First-principles data

At the DFT (PBEsol) level, Ag₂MgCa₃ [P4/mmm, No. 123] shows a softest optical mode frequency at q = 0 (negative if unstable) of 60.03 cm-1, a phonon-limited basal-plane resistivity at 300 K of 13.13 μΩ-cm, a phonon resistivity ρph parallel to c at T = 300 K of 15.12 μΩ-cm, an electron-phonon interaction constant lambda of 0.332 and a conduction-electron mean free path at 300 K of 9.214 nm. At the HSE06 hybrid DFT level, cobalt cyanamide [P6₃/mmc, No. 194] (-1% biaxial strain parallel to (0001)) shows a softest optical mode frequency at q = 0 (negative if unstable) of 79.74 cm-1. According to SevenNet-l3i5+D3(BJ) (machine-learned potential), OsSr₂O₆ [P-3, No. 147] has a softest optical mode frequency at q = 0 (negative if unstable) of 94.71 cm-1. According to HSE06 hybrid DFT, AuPtRhSc [Pmmm, No. 47] has a softest optical mode frequency at q = 0 (negative if unstable) of 93.40 cm-1. At the r2SCAN meta-GGA level, Cu₃FeSi₆N₆ [P-31m, No. 162] shows a softest optical mode frequency at q = 0 (negative if unstable) of -68.91 cm-1. According to HSE06 hybrid DFT, AgY₂Li [P4/mmm, No. 123] has a softest optical mode frequency at q = 0 (negative if unstable) of 88.62 cm-1. At the PET-OMat-S (machine-learned potential) level, CuKTe [P-6m2, No. 187] shows a softest optical mode frequency at q = 0 (negative if unstable) of 80.20 cm-1. According to DFT (PBEsol), Li₆NO₅I [F-43m, No. 216] has a softest optical mode frequency at q = 0 (negative if unstable) of 131.2 cm-1, an ε∞ (isotropic average) of 3.240, a n_avg (long-wavelength limit, mean over directions) of 1.800 and a double refraction (ne − no) of 0.000. According to DFT (PBEsol), zinc silicon nitride [R3m, No. 160] (at 3 GPa) has a softest optical mode frequency at q = 0 (negative if unstable) of 162.5 cm-1, an average lattice thermal conductivity at 300 K of 60.62 W/(m K), a lattice thermal conductivity perpendicular to the c axis at 300 K of 68.01 W/(m K), a c-axis lattice thermal conductivity at 300 K of 45.85 W/(m K) and a directionally averaged lattice thermal conductivity at 300 K without isotope scattering of 70.68 W/(m K). According to PET-OMat-S (machine-learned potential), Al₃NPAs [Imm2, No. 44] has a softest optical mode frequency at q = 0 (negative if unstable) of 100.7 cm-1. At the BLYP level, HfSnO₃ [R3m, No. 160] shows a softest optical mode frequency at q = 0 (negative if unstable) of 107.0 cm-1. At the DFT (PBEsol) level, ZnNiLa₂ [Amm2, No. 38] (-1.5% biaxial strain parallel to (001)) shows a softest optical mode frequency at q = 0 (negative if unstable) of 50.64 cm-1. According to PET-OMat-S (machine-learned potential), CrB-type yttrium monosilicide [Cmcm, No. 63] (+0.8% uniaxial strain parallel to [100]) has a softest optical mode frequency at q = 0 (negative if unstable) of 142.0 cm-1. According to DFT (PBEsol), Pt₁₀RhIr [C2/m, No. 12] (under biaxial strain of +4.5% in the (001) plane, other dimensions fixed) has a softest optical mode frequency at q = 0 (negative if unstable) of 67.56 cm-1. According to HSE06 hybrid DFT, Ga₃InAu₄Hf₄ [P-43m, No. 215] (at 3 GPa) has a softest optical mode frequency at q = 0 (negative if unstable) of 86.69 cm-1. According to r2SCAN meta-GGA, ferroelectric lithium metaniobate (-1.2% uniaxial strain parallel to [0001]) has a softest optical mode frequency at q = 0 (negative if unstable) of 155.3 cm-1, an average lattice thermal conductivity at 300 K of 4.638 W/(m K), a lattice thermal conductivity perpendicular to the c axis at 300 K of 4.077 W/(m K), a c-axis lattice thermal conductivity at 300 K of 5.760 W/(m K) and a directionally averaged lattice thermal conductivity at 300 K without isotope scattering of 4.645 W/(m K). When unstrained LiNbO3 (R3c) is measured, the thermal conductivity is 4.6 W/(m K), the thermal conductivity is 4.5 W/(m K) (single crystal, in the basal plane, 300 K) and the thermal conductivity is 4.4 W/(m K) (single crystal, along c, 300 K). According to r²SCAN+D4, Zn₂NaRbP₂ [P4mm, No. 99] has a softest optical mode frequency at q = 0 (negative if unstable) of 78.00 cm-1. At the SevenNet-0 (machine-learned potential) level, TlHHfF6 [P1] shows a softest optical mode frequency at q = 0 (negative if unstable) of 29.04 cm-1. According to r2SCAN meta-GGA, KHI2 [I4/mcm] (+3% biaxial strain in the (001) plane) has a softest optical mode frequency at q = 0 (negative if unstable) of 28.04 cm-1, an ε∞ (isotropic average) of 3.235, a n_avg (long-wavelength limit, mean over directions) of 1.799 and a double refraction (ne − no) of -0.248. According to HSE06+D3, InSiTe₃ [P-31m, No. 162] (+2.4% biaxial strain parallel to (0001)) has a softest optical mode frequency at q = 0 (negative if unstable) of 32.74 cm-1. At the MACE-MPA-0 (machine-learned potential) level, SnLiBa [P6₃/mmc, No. 194] shows a softest optical mode frequency at q = 0 (negative if unstable) of -65.09 cm-1. At the MACE-MPA-0 (machine-learned potential) level, CoPt2Al4 [R-3m] (-1.2% biaxial strain in the (0001) plane) shows a softest optical mode frequency at q = 0 (negative if unstable) of 76.12 cm-1. According to DFT (PBEsol), zirconium digermanide [Fddd, No. 70] has a softest optical mode frequency at q = 0 (negative if unstable) of 96.15 cm-1. According to r2SCAN meta-GGA, Ga₂Al₂SrBaO₈ [P-3, No. 147] (+1% biaxial strain parallel to (0001)) has a softest optical mode frequency at q = 0 (negative if unstable) of 63.62 cm-1, an ε∞ (isotropic average) of 3.071, a n_avg (long-wavelength limit, mean over directions) of 1.752 and a double refraction (ne − no) of -0.050.